Si(100)-(2×1) surface with every surface dimer terminated by one H per atom, etch step (*Si)Si(OH)3 + H2O(g) + NH3(g) → *SiH + NH3(g) + Si(OH)4(g) (H2O breaking the last Si-Si back bond, with NH3 as the proton's relay; once the site has reacted with 2 H2O), 1.18 nm² cell; transition-state theory on ωB97M-V//r2SCAN+rVV10 with a CCSD(T) cluster correction (remark: r2SCAN+rVV10 missed its lab check on barriers); log10 of the unimolecular rate constant in s⁻¹ at 25 °C, adsorbed state to transition state 0.1; log10 of the unimolecular rate constant in s⁻¹ at 250 °C, adsorbed state to transition state 5.0; log10 of the unimolecular rate constant in s⁻¹ at 600 °C, adsorbed state to transition state 7.6
H-covered Ge(001)-2×1, with its top layer of Si, reaction H* + H* → H2(g) (recombinative desorption) with one atom from each of two neighbouring top atoms that aren't dimerised (SiH-H and SiH-H), 2.56 nm² cell; transition-state theory on rev-vdW-DF2//r2SCAN+rVV10 (remark: r2SCAN+rVV10 missed its lab check on barriers; a lower path may exist); log k (base 10, s⁻¹), 300 °C -6.6; log k (base 10, s⁻¹), 400 °C -3.3; log k (base 10, s⁻¹), 500 °C -0.8
OH-terminated α-cristobalite SiO2(101), 4.9 single SiOH/nm², reaction O-SiH2(NEt2)* → O-SiH2(NHEt)* + CH2=CH2 (alkene elimination; following O-H* + SiH2(NEt2)2 → O-SiH2(NEt2)* + HNEt2; the grafted Si is bonded to one O of the surface), 1.63 nm² cell; transition-state theory on ωB97M-V//r2SCAN+rVV10 (remark: not checked against measurements); log k (base 10, s⁻¹), 100 °C -16.5; log k (base 10, s⁻¹), 200 °C -10.3; log k (base 10, s⁻¹), 300 °C -6.2; log k (base 10, s⁻¹), 400 °C -3.4